Computed values

crystal, space group, case, method, remark, result
low-density amorphous InGaZnO4 (4.75 g/cm³), -, "H atom (neighbours Ga at 1.53 Å (which has 3 O); nearest O at 2.75 and 2.85 Å) at an O vacancy holding one H (charge -1; as H on metal; the missing O was bonded to 1 In, 1 Ga and 1 Zn; nearest metals In at 2.0 Å, Zn at 2.0 Å, Ga at 2.0 Å, Ga at 3.0 Å and Zn at 3.7 Å)", HSE06 on r2SCAN geometries, "such values missed their lab check, which had only other elements; a learned potential made the glass; it may ionize in a larger cell; metals trap two of the electrons, and in HSE06 such forms are almost never as stable as charge +1", nuclear quadrupole coupling constant C_Q of ²H 0.084 MHz; EFG asymmetry parameter η 0.06
hcp titanium, -, vanadium on a lattice site, RPBE, -, m_loc (solute) 0.5 Bohr magnetons; ΔM_tot (defective minus pristine cell) 0.5 Bohr magnetons
scandium monosilicide, "Cmcm, #63", native Si interstitial (Si_i), r2SCAN, not checked against measurements, effective defect formation energy in the stoichiometric compound at 300 °C 3.33 eV
β-Si3N4 (0001) with surface densities of 6.0 nm⁻² for NH2 and 6.0 nm⁻² for NH, -, "Cl atom (bonded to B; accepting an H bond from N; one of 3 alike) of intact adsorbed BCl3, coverage 0.67 per nm²", PBEsol ΔSCF on r2SCAN+rVV10 geometries, not checked against measurements, Cl 2p3/2 CLS vs. B-bonded Cl in gas-phase BCl3 -3.73 eV
Σ11 (332)[1-10] symmetric tilt grain boundary in L12 Al3Sc, -, -, PBEsol, not checked against measurements; a lower structure may exist; may depend on the cell's size, "grain-boundary energy, γ_GB 0.887 J/m²"
Ru, P63/mmc, "adsorbed atomic Cl on the (0001) surface, unreconstructed, with the A step (close-packed, with a square microfacet), on the vicinal (01-19) surface with terraces 10.5 Å wide on average, between A and B steps in turn, one Cl per 8.1 Å of step, with Cl in the terrace's middle, in an hcp hollow, bonded to 3 Ru of the terrace", PBEsol, not checked against measurements, ΔE vs. lowest-energy terrace site 0.09 eV
gas-phase dissociative ionization e⁻ + NMe2 → MeN=CH2 + H⁺ + 2 e⁻, -, parent molecule: dimethylaminyl radical, r2SCAN-D4//ωB97X-D3(BJ), not checked against measurements, thermochemical threshold at 0 K 15.26 eV
the gas-phase dissociative electron attachment e⁻ + SnF4(PH3) → SnF4⁻ + PH3, -, -, ωB97M-V//ωB97X-D3(BJ), not checked against measurements, thermochemical threshold at 0 K -1.95 eV
rhodium aluminide, "Pm-3m, #221", "F randomly substituted for Rh, 2.8 per 100 lattice sites, or 6% of the Rh sites, atoms at rest, averaged over directions", r2SCAN + Kubo-Greenwood on PBEsol geometries, not checked against measurements; many defects may have changed form on relaxing, electrical resistivity in the T → 0 limit 70.3 uOhm cm; specific residual resistivity of the defects ρ_0/c 25 μΩ cm per % of sites
"SiOₓ glass (x = 1.75, simulated as Si40O70)", -, "reaction Si-O + NH3 → Si-NH2 + H-O of one molecule with one Si-O bond, at one 1.63 Å bond picked for a low transition state, with the attacked Si bonded to 4 O, and the leaving O to 2 Si at an angle of 140° to the bond", rev-vdW-DF2 on r2SCAN+rVV10 geometries, not checked against measurements; the glass is a bond-switching model, E(pre-reaction complex) − E(empty glass) − E(free molecule) -0.63 eV
monoclinic hafnium oxide, "P21/c, #14", "Ru on the Hf site (Ru_Hf), in its lowest form at each charge", HSE06, the supercell may bias an open shell's anisotropy; not checked against measurements, "ε(0/-1) − E_VBM at ΔV/V = -1.5% (hydrostatic) 2.796 eV; ε(0/-1) − E_VBM at ΔV/V = +1.5% (hydrostatic) 2.706 eV; defect level E(0/-1) − E_v, (001) biaxial strain of -2% 2.941 eV; defect level E(0/-1) − E_v, (001) biaxial strain of +2% 2.594 eV; CTL (0/-1) referenced to the valence band edge at -1% strain, uniaxial loading along [100] 2.801 eV; CTL (0/-1) referenced to the valence band edge at +1% strain, uniaxial loading along [100] 2.688 eV"
dissociation of adsorbed Ti(CH3)(NH2)Cl3 into adsorbed Ti(CH3)(NH)Cl3 and H on the N/Ti-terminated TiN(100) surface, -, -, optB88-vdW//rev-vdW-DF2, the same calculation in rev-vdW-DF2 missed its lab check, activation barrier relative to the adsorbed reactant 1.41 eV
gas-phase dissociative ionization e⁻ + Mo(NtBu)H2 → Mo(NtBu)H + H⁺ + 2 e⁻, -, -, B2GP-PLYP-D3(BJ)//ωB97X-D3(BJ), not checked against measurements, thermochemical threshold at 0 K 16.39 eV
amorphous SiO2 with 4.1 OH/nm², -, "reaction O-H* + SiHCl3 → O-SiCl3* + H2, 1.45 nm² cell", optB88-vdW//r2SCAN+rVV10, r2SCAN+rVV10 missed its lab check on barriers; one patch of a glass that a learned potential made; the slab has a lower form, energy barrier with respect to the adsorbed state 1.41 eV; transition-state energy relative to the separated reactants 0.59 eV
amorphous In-Zn oxide (In:Zn = 1:3), -, "O atom (bonded to 2 In and 2 Zn; 2.80 Å from the defect) at interstitial H (charge -1; as a hydroxyl; nearest metals Zn at 2.3 Å, Zn at 2.3 Å, Zn at 2.4 Å, Zn at 2.5 Å and Zn at 2.7 Å)", HSE06 on r2SCAN geometries, "such values missed their lab check; a learned potential made the glass; it may ionize in a larger cell; metals trap two of the electrons, and in HSE06 such forms are almost never as stable as charge +1; includes a lasting rearrangement of the glass", ¹⁷O quadrupole coupling C_Q (eQV_zz/h) -1.06 MHz
gaseous SiFCl2I⁻, -, "doublet, anion of: dichlorofluoroiodosilane", ωB97X-D3(BJ), -, Hirshfeld charge of the silicon atom 0.18 e; Hirshfeld charge of the fluorine atom -0.24 e; Hirshfeld q_min(Cl) -0.30 e; highest Hirshfeld charge on any Cl atom -0.23 e; Hirshfeld charge of the iodine atom -0.41 e; Hirshfeld ρ_s(Si) 0.45